Crystal, Case, Method, Remark, Energy relative to the average of the states with one more and one fewer electron (positive means this form is never stable) [eV]
amorphous InGaZnO4 of low density (5.24 g/cm³), "O vacancy (charge +1; the missing O was bonded to 2 In and 1 Ga; nearest metals In at 2.4 Å, In at 2.5 Å, Ga at 3.1 Å, Ga at 3.1 Å and In at 3.5 Å)", HSE06 hybrid DFT, not checked against measurements; a learned potential made the glass, 0.26